Calculated properties

We ran DFT (PBEsol) on tetragonal MgAg2GeS4 (I-42m) and found that its Debye temperature (elastic) is 242.9 K.
When orthorhombic W2FeB2 (Immm) is calculated with DFT (PBEsol), the Debye temperature (elastic) is 586.3 K.
When Sc2AsSe (R-3m) is calculated with DFT (PBEsol), the Debye temperature (elastic) is 407.2 K.
We ran DFT-LDA on monoclinic ordered PbS0.4Te0.6 (C2/m) and found that its Debye temperature (elastic) is 210.4 K.
When CaZnGeSe4 (I-4) is calculated with DFT (PBEsol), the Debye temperature (elastic) is 139.8 K.
We ran MACE-MPA-0 (machine-learned potential) on Ba2AuP (R-3m) and found that its Debye temperature (elastic) is 127.8 K.
We ran MACE-MPA-0+D3(BJ) (machine-learned potential) on orthorhombic CdAlAsO (Pca21) and found that its Debye temperature (elastic) is 235.0 K.
We ran DFT (PBEsol) on tetragonal MgNbGa2 (P4/mmm) and found that its Debye temperature (elastic) is 381.8 K.
When orthorhombic Ga3AlAs2Sb2 (Pmm2) is calculated with optPBE-vdW, the Debye temperature (elastic) is 277.3 K.
We ran DFT (PBEsol) on monoclinic W5Nb3 (Pm) and found that its Debye temperature (elastic) is 297.9 K.
We ran HISS on trigonal KAsS2 (P-3m1) and found that its Debye temperature (elastic) is 365.7 K.
When rhombohedral BaAg2Sn (R-3m) is calculated with DFT (PBEsol), the Debye temperature (elastic) is 189.8 K.